Simulation summary

Formula; Space group; Case; Theory; Elastic stiffness coefficient c33 [GPa]; Elastic stiffness coefficient c44 [GPa]; Poisson's ratio (Voigt–Reuss–Hill average); Speed of sound (longitudinal, polycrystalline) [km s⁻¹]; vt (polycrystal) [km s⁻¹]; θD^el [K]
tetragonal hafnium rhodium silver silicide (HfRh4Ag2Si); P4/mmm; at the lattice parameters of HfRh4Zn2Si; DFT (PBEsol); 317.2; 124.6; 0.398; 5.461; 2.245; 315.8